First-principles data

Task: estimate the r2SCAN for the defects, against the other code's G0W0 band edges result for triclinic Bi4 O7 (#2).
Answer: p-type Fermi-level pinning energy relative to the G₀W₀ valence band maximum 0.89 eV

Q: What does the study of a defect (r2SCAN+rVV10, along one configuration coordinate) give for Li on Mg's site in Mg2Cd2TeSe3 (C2)?
A: The defect Huang-Rhys factor S is 21.2 and the room-temperature linewidth of the acceptor emission band is 0.38 eV.

Q: What does r2SCAN give for the Zn interstitial (Zn_i) in rhombohedral N2 Ti1 Zr1 (#166)?
A: The binding energy (BE) of one additional Zn atom is -7.24 eV, the intercalation voltage for one added Zn atom is -3.62 V, the effective volume of one added zinc atom is 19.7 Å3 and the net spin moment change of the simulation cell after inserting one zinc atom is 0.00 Bohr magnetons.

Q: What does r2SCAN give for the (001) surface of NaHf3N4 (C2/m)?
A: The work function φ is 2.0 eV.

Q: What does r2SCAN+U+rVV10 give for orthorhombic CuGeO3(001) surface?
A: The surface energy per unit area is 0.4 J/m^2.

Q: What does r2SCAN give for tetragonal Be1 Se2 Zn1 (#122)?
A: The bulk modulus B0 is 72 GPa.

Q: What does PBEsol give for cubic Co2 Zr1 (#227)?
A: The rigidity modulus is 101 GPa and the elastic modulus (E) is 260 GPa.

Task: estimate the r2SCAN+rVV10 result for tetragonal Bi5 Cl1 Sr8 (#82).
Answer: magnetic moment 0.0 Bohr magnetons per atom

Task: estimate the G₀W₀@r2SCAN result for ZnAl2O4 spinel (Fd-3m).
Answer: calculated smallest vertical QP gap minus fundamental QP gap (G₀W₀ without e–h interaction) 0.02 eV

Q: What does HSE06 give for tetragonal As1 O4 Pr1 (#88)?
A: The E_f is -2.4 eV atom⁻¹.

Task: estimate the r2SCAN+U result for Cu23VO24 (P-1).
Answer: magnetic moment 0.0 Bohr magnetons per atom

Task: estimate the r2SCAN result for cubic Hf2 Pd1 Tc1 (#225).
Answer: V/N 18 Å³/atom

Q: What does r2SCAN+rVV10 give for the (11-1) surface of Mg2In2Te5 (C2) (remark: may be polar)?
A: The surface energy per unit area is 0.5 J/m^2.

Q: What does vdW-DF3-opt2 give for orthorhombic Te5 Ti1 (#63)?
A: The calculated VBM–CBM gap is 0.0 eV.

Task: estimate the r2SCAN result for rhombohedral N2 Na1 Ta1 (#166).
Answer: V/N 12 Å³/atom

Q: What does DD-r2SCANH with spin-orbit coupling give for tetragonal Ag1 As1 Ga2 Se2 (#119)?
A: The DD-r2SCANH minimum direct gap minus fundamental gap is 0.00 eV.